AuInTe$_4$ (space group C2/m, #12) (+3% biaxial strain parallel to (001)) was studied in PET-OMat-S (machine-learned potential) (remark: doubtful: the cell's symmetry or starting geometry may have kept it from a lower structure), where its total energy per atom referenced to zero strain equals 44.69 meV/atom and its mean in-plane stress σ$_∥$ (positive = tensile) equals 2.278 GPa.
Within DFT-HSE06, Co2N (space group Pnnm) (+3.6% shear strain between [001] and [100]) is found to have a density of states within about 0.2 eV of the Fermi energy of 0.414 states/eV per atom, a total energy per atom referenced to zero strain of 4.597 meV/atom and a tangential stress of 4.687 GPa.